Simulation summary

crystal, space group, case, method, remark, principal ²⁷Al hyperfine coupling of smallest magnitude [MHz], intermediate-magnitude principal component of A(²⁷Al) [MHz], largest-magnitude principal value of the ²⁷Al hyperfine tensor [MHz]
α-Al2O3, R-3c, "vacancy of Al, charge 0, spin 3/2, about C3 symmetry, nucleus: Al with 6 O at 1.86 to 1.97 Å, 3.0 Å from the atom with the most spin, mean of 3 alike", DFT-HSE06, the ground state is unsure; the isotropic part lacks core polarization, -0.49, -1.29, -1.42
wurtzite aluminum nitride, P63mc, "V(Al), charge 0, spin 3/2, about C3v symmetry, nucleus: Al with 4 N at 1.87 to 1.89 Å, 1.88 Å from the atom with the most spin, mean of 3 alike", DFT-HSE06, the isotropic part lacks core polarization, -6.43, -7.65, -7.88